DFT results

Q: What does DFT-HSE06 give for Br_{Te} (next to 1 Be and 3 Hg) in BeHg3Te4 [Amm2, #38] (1 in every 16 substituted)?
A: The computed maximum gap around the Fermi energy is 0.578 eV and the computed energy of the lowest unoccupied state relative to the highest occupied state is 0.000 eV.